Formula; Symmetry; System; Theory; Result
CoNi3Ge4; Pm; (101) surface; r²SCAN; γ_surf 1.60 J/m2
LiAlSe2 (lithium aluminum selenide); I-42d, No. 122; -; r2SCAN+rVV10; "hydrogenic donor binding energy 130.2 meV; orbit radius of a donor electron in the hydrogenic model 8.1 Å; ε_static (point-charge screening) 6.9"
AcPdSi; P63/mmc; (10-13) surface; r²SCAN; γ_surf 1.11 J/m2
Rb3CuO2; P21/c, No. 14; -; r²SCAN; "density ρ 4.12 g/cm3; energy above the lowest-energy combination of other phases -77 meV per atom; cohesive energy (E_coh) 3.11 eV atom⁻¹"
CuC2S2O6F6; P-1; -; r2SCAN+U+rVV10; "largest site-resolved magnetic moment 0.78 μ_B; magnetic polarization J 0.00 T; energy gain of the FM state over the most stable alternative spin configuration -4 meV per magnetic atom"
K5Bi4; C2/m; (001) surface; r2SCAN+rVV10; γ_surf 0.31 J/m2
La7Co2In3; Cmmm, No. 65; -; r²SCAN; minimum anti-site pair energy 0.48 eV
Mg3MnNi8; R3m, No. 160; (11-20) slab; r²SCAN; WF 4.14 eV